Computed values

r2SCAN+rVV10 run on amorphous SiO₂ surface with an OH density of 4.1 nm⁻², reaction O-H* + (O)2Sn(NMe2)2* → (O)3Sn(NMe2)* + HNMe2 (later ligand exchange; following O-H* + Sn(NMe2)4 → O-Sn(NMe2)3* + HNMe2 and then O-H* + O-Sn(NMe2)3* → (O)2Sn(NMe2)2* + HNMe2; the grafted Sn is bonded to two O of the surface), periodic surface cell, 1.45 nm² (remark: one patch of a glass that a learned potential made) finished: Bader charge of the reacting O atom at the transition state = -1.52 e, Bader charge of the reacting H atom at the transition state = 0.62 e, Bader charge of the reacting Sn atom at the transition state = 2.27 e, Bader charge of the reacting N atom at the transition state = -1.19 e